First-principles data

LaZnSi (I4_1md) was studied in DFT-HSE06 (remark: doubtful: it includes the strain energy of another functional's geometry), where its formation energy equals -0.7 eV/atom.
SnB2O3F2 (Cm) was studied in rev-vdW-DF2, where its volume equals 10 Å³/atom.
Zn6Se4TeS (C222) was studied in DFT (LDA), where its electron effective mass equals 0.09 m_e.
Within MACE-MPA-0+D3(BJ) (machine-learned potential), Zn2BiSbN4 (Pmn2_1) is found to have a formation energy of 0.2 eV/atom.
HgPF6Br (P1) was studied in DFT (LDA), where its calculated smallest direct gap equals 2.115 eV.
The (110) surface of Zr5VRu4 (P4/mmm) (9.1 Å film) was studied in DFT-HSE06, where its calculated band gap equals 0.0 eV.
Sr3Ag2In9 (C2/m) was studied in DFT-HSE06, where its density of states within about 0.4 eV of the Fermi level equals 0.228 states/eV per atom.
CuCd2GaS4(010) surface (Cm) (9.7 Å film) was studied in DFT (LDA), where its calculated band gap equals 0.8 eV.
WFePd6 (P4/mmm) was studied in DFT-PBEsol, where its density of states within about 0.4 eV of the Fermi level equals 0.926 states/eV per atom, its spin polarisation near the Fermi level equals -48.57 % and its largest spin moment on one atom equals 3.338 μB.
A neutral missing titanium atom in TiTaNi2Si2 (Amm2) (24-atom cell, from the pure elements) was studied in DFT-r2SCAN, where its formation energy equals 2.9 eV.
Al substituting for Au in TiAu2 (I4/mmm) (1 in 18) was studied in DFT-r2SCAN, where its lattice constant a equals 3.435 Å, its lattice constant c equals 8.587 Å, its mean distance from the doped site to its 10 nearest neighbours equals 2.820 Å and its change in volume per atom equals 0.074 %.
A neutral titanium self-interstitial in Ti5Pd (P4/mmm) (24-atom cell, Ti-rich) was studied in SOGGA (remark: doubtful: it includes the strain energy of another functional's geometry), where its formation energy equals 2.5 eV.